Q: What does DFT-LDA give for ScIn2Ga3N6 (space group P31m, no. 157) (in the ScIn2Al3N6 lattice)?
A: The electron effective mass is 0.21 m_e.

Task: estimate the DFT-LDA result for Be2SnSiN4 (space group Ama2, no. 40) (remark: doubtful).
Answer: electron effective mass 0.41 m_e

Task: estimate the GGA-PBEsol result for Cu2InAlO4 (space group Imm2, no. 44) (under biaxial strain of -1% in the (100) plane).
Answer: electron effective mass 0.57 m_e

Task: estimate the r²SCAN result for a 2D form of Ge2PBr (in-plane strain: +1%, biaxial).
Answer: electron effective mass 0.19 m_e

Q: What does GGA-PBEsol give for Sc4Ga3BN8 (space group Pm, no. 6)?
A: The electron effective mass is 0.33 m_e.

Task: estimate the GGA-PBEsol result for BaCaHfZrO6 (space group Pmmm, no. 47) (in the BaPbHfZrO6 lattice).
Answer: electron effective mass 0.49 m_e

Task: estimate the PBE+D3(BJ) result for Ag2Al2SeS3 (space group C2, no. 5).
Answer: electron effective mass 0.20 m_e

Task: estimate the r²SCAN result for Y2Zr2O7 (space group Fd-3m, no. 227) (-2.4% (001) biaxial strain, out-of-plane dimension fixed).
Answer: electron effective mass 0.76 m_e

Task: estimate the r2SCAN+rVV10 result for Sc3InGa2N6 (space group Cm).
Answer: electron effective mass 0.49 m_e

Task: estimate the r²SCAN result for CaCN2 (space group R-3m, no. 166).
Answer: electron effective mass 0.59 m_e

Q: What does GGA-PBE give for In2GaAlO6 (space group P-6m2, no. 187) (in the Sc2GaAlO6 lattice)?
A: The electron effective mass is 0.24 m_e.

Task: estimate the GGA-PBE result for La3Ti2N3O4 (space group I-4m2, no. 119) (-4.5% (001) biaxial strain, out-of-plane dimension fixed).
Answer: electron effective mass 0.38 m_e

Q: What does mBJ+SOC give for Pb4SSeTe2 (space group Pmm2, no. 25) (under biaxial strain of +1.6% in the (010) plane) (remark: doubtful)?
A: The electron effective mass is 0.11 m_e.

Task: estimate the r²SCAN result for Sr2SnS4 (space group Ama2, no. 40) (uniaxial strain ∥ [100]: -1%).
Answer: electron effective mass 0.48 m_e

Task: estimate the MS2 result for LaYH6O6 (space group P-6).
Answer: electron effective mass 0.58 m_e

Task: estimate the GLLB-SC result for cubic Ba2BiSbO6 (under biaxial strain of +2.4% in the (001) plane).
Answer: electron effective mass 0.36 m_e

Task: estimate the DFT-LDA result for Ba2ZrTiO6 (space group P4/mmm, no. 123) (under biaxial strain of +3% in the (100) plane).
Answer: electron effective mass 0.60 m_e

Task: estimate the DFT-LDA result for Ge2SiN4 (space group P2_1/m, no. 11).
Answer: electron effective mass 0.36 m_e

Task: estimate the DFT-LDA result for monoclinic ZrO2 (space group P2_1/c, no. 14) (under biaxial strain of -0.75% in the (010) plane) (remark: doubtful).
Answer: electron effective mass 1.24 m_e

Task: estimate the GGA-PBE result for Li2GaAlO4 (space group C2/m).
Answer: electron effective mass 0.47 m_e

Q: What does GGA-PBE give for HfZrO4 (space group P-4m2, no. 115) (uniaxial strain ∥ [110]: +1.6%)?
A: The electron effective mass is 0.86 m_e.

Task: estimate the GGA-PBEsol result for Ga3ScO6 (space group Cm, no. 8).
Answer: electron effective mass 0.30 m_e

Task: estimate the GGA-PBEsol result for ilmenite-type CaSnO3 (at 9 GPa).
Answer: electron effective mass 0.38 m_e

Task: estimate the r²SCAN result for NASICON-type RbSn2P3O12 (uniaxial strain ∥ [0001]: -0.8%).
Answer: electron effective mass 0.52 m_e

Task: estimate the r²SCAN result for LaYLu2O6 (space group Pm, no. 6) (uniaxial strain ∥ [100]: -2%) (remark: doubtful).
Answer: electron effective mass 0.67 m_e

Task: estimate the GGA-PBE result for Ga4AlN5 (space group I-4m2, no. 119) (under biaxial strain of -1.5% in the (100) plane).
Answer: electron effective mass 0.19 m_e

Task: estimate the DFT-LDA result for Sc4GeO8 (space group C2/m) (remark: doubtful).
Answer: electron effective mass 2.10 m_e

Q: What does r²SCAN give for Pb2SbBr (space group P3m1) (+0.75% biaxial strain in the (0001) plane)?
A: The electron effective mass is 0.38 m_e.

Q: What does DFT-LDA give for Ga2PAs (space group Cm, no. 8) (under biaxial strain of -3% in the (100) plane)?
A: The electron effective mass is 0.34 m_e.

Task: estimate the GFN1-xTB (tight binding) result for MoSSe (space group P-6m2, no. 187) ([11-20] axis strained by -1.5%, remaining dimensions unchanged).
Answer: electron effective mass 0.82 m_e

Q: What does GGA-PBEsol give for CaZrO3 (space group Cm) (-2.4% biaxial strain in the (010) plane)?
A: The electron effective mass is 1.24 m_e.

Task: estimate the GGA-PBEsol result for InGa3Al2N6 (space group Cm, no. 8) ([010] axis strained by +2%, remaining dimensions unchanged).
Answer: electron effective mass 0.18 m_e